Calculated properties

bond-breaking step that turns adsorbed CH3CH into adsorbed CH2CH plus hydrogen adatom on Al/Co-terminated CoAl(110); rev-vdW-DF2 (remark: this method missed its lab check); activation barrier from the adsorbed reactant: 0.34 eV